formula	symmetry	system	method	remark	result
MoS4Ta	-	two-dimensional structure, on the lattice of MoReS4	PW91	-	density of states within about 0.2 eV of the Fermi energy 0.530 states/eV per atom
S2Zr	-	two-dimensional structure, +1.5% uniaxial strain along a shortest lattice vector	WC	-	VBM depth below vacuum 6.38 eV
Al4As3Sb	Pmm2	-	r2SCAN meta-GGA	without LO-TO splitting	highest optical phonon frequency at Γ 382 1/cm
cubic F6GaKRb2	-	-	DFT-LDA	-	mean atomic volume 16.0 Å³ per atom
BaO6PbTi2	Imm2	-1.5% biaxial strain in the (001) plane	r2SCAN meta-GGA	-	E_strain 6.208 meV per atom; average in-plane stress (tensile positive) -5.320 GPa
La2FeAlO6	Fm-3m	at 12 GPa	LAK	doubtful: the run may have ended in a false, metastable or unconverged electronic or spin state	density of states within about 0.2 eV of the Fermi energy 0.461 states/eV per atom; spin polarization around the Fermi energy -100 %; maximum atom-resolved spin moment 0.872 Bohr magnetons
NbMoN	P3m1	-	DFT-LDA	-	density of states within about 0.2 eV of the Fermi energy 0.592 states/eV per atom; average vF 5.562 10⁵ m/s
Cs2KInI6	Fm-3m	+1.2% biaxial strain in the (001) plane	DFT (PBE)	-	computed lowest direct bandgap 1.118 eV